Computed values

- Y3TiN4 (space group Cmmm): rev-vdW-DF2 (remark: doubtful: it includes the strain energy of another functional's geometry) formation energy -1.84 eV/atom
- GeHfO3 (space group P21/m): WC (remark: doubtful: it includes the strain energy of another functional's geometry) formation energy -2.60 eV/atom
- ScHfRhZn (space group P4mm): PET-OMAD-S (machine-learned potential) shear modulus (Hill average) 41.90 GPa, Young's modulus (Hill average) 111.5 GPa, elastic constant C11 142.6 GPa, elastic constant C12 109.8 GPa, elastic constant C13 81.92 GPa, elastic constant C33 155.1 GPa
- LaRh3Al2 (space group P6/mmm): rev-vdW-DF2 elastic constant C33 244.1 GPa, elastic constant C44 67.96 GPa, Poisson's ratio (Hill average) 0.277, longitudinal speed of sound in a polycrystal 5.478 km/s, transverse speed of sound in a polycrystal 3.042 km/s, elastic Debye temperature 387.2 K
- Li2ZnSiSe2S2 (space group C2): DFT (PBEsol) volume 20.6 Å³/atom
- Si2Ge3C (space group Imm2), -0.5% biaxial strain in the (001) plane: GFN1-xTB (tight binding) (remark: without LO-TO splitting) highest zone-center phonon 502 cm-1
- Ag3PS4 (space group Pmn21), -1% biaxial strain in the (100) plane: DFT (PBEsol) (remark: doubtful) static dielectric constant 10.1
- LiCo2P2 (space group I4/mmm): r²SCAN+rVV10 formation energy -0.63 eV/atom
- PrCoCuB2 (space group F222): PBEsol+SOC density of states within about 0.4 eV of the Fermi level 1.642 states/eV per atom, largest spin moment on one atom 1.809 μB, largest orbital moment on one atom, in size 1.515 μB
- Tl2MnSnSe4 (space group I-42m), using the Tl2MnSnTe4 cell parameters: MACE-MPA-0 (machine-learned potential) highest zone-centre vibration of the computed cell 215.3 cm⁻¹
- β-MoB (space group Cmcm), +3.6% biaxial strain in the (100) plane: DFT (PBEsol) density of states within about 0.2 eV of the Fermi level 0.484 states/eV per atom, mean Fermi velocity 5.603 10⁵ m/s, energy relative to the unstrained cell 48.05 meV/atom, mean in-plane stress, positive in tension 20.00 GPa
- V2W3C2N3 (space group P-6m2): r2SCAN meta-GGA (remark: doubtful) resistivity from phonons at 300 K (along c) 166.1 μΩ cm
- Al4PAs3 (space group I-42m): DFT-LDA electron effective mass 0.30 m_e
- Mg3Zn5Ge4 (space group P-43m): HSE06 hybrid DFT (remark: doubtful: the cell and its end members may not have kept one structure) energy of mixing from Mg2Ge and Zn2Ge in the Fm-3m structure -7.498 meV/atom
- Co2NiIn3 (space group P4/mmm): r2SCAN meta-GGA magnetic moment 0.33 μB/atom
- Mo2Ag2Cu (space group I4mm): DFT-LDA density of states within about 0.2 eV of the Fermi level 0.701 states/eV per atom
- LaPdCuZn (space group R3m), under biaxial strain of -1.2% in the (11-20) plane: PET-OMat-S (machine-learned potential) lowest optical phonon at the zone centre (negative if imaginary) 85.57 cm⁻¹
- CdInGaSe2Te2 (space group C2): DFT-LDA electron effective mass 0.10 m_e
- WTaGeSi3 (space group Cm): DFT-LDA density of states within about 0.2 eV of the Fermi level 0.240 states/eV per atom
- BeCdSi2As4 (space group I-4): r2SCAN meta-GGA lattice constant a 5.599 Å, lattice constant c 10.93 Å, density 4.626 g/cm³, mean distance to the nearest neighbour 2.360 Å
- MnAgZnIn (space group P4mm), -1.5% uniaxial strain along [110]: PBEsol+DMFT largest lasting moment of a d shell in the paramagnet 3.290 μB, largest instantaneous moment of a d shell 3.465 μB
- AgGaSnSe4 (space group I-4): r²SCAN+D3(BJ) volume 26.7 Å³/atom
- CaNi2Si2N (space group I4/mmm): MACE-MPA-0 (machine-learned potential) shear modulus (Hill average) 33.12 GPa, Young's modulus (Hill average) 87.96 GPa, elastic constant C11 94.82 GPa, elastic constant C12 57.09 GPa, elastic constant C13 85.19 GPa, elastic constant C33 211.6 GPa
- LaPtNiSn (space group R3m): SCAN+rVV10 formation energy -0.81 eV/atom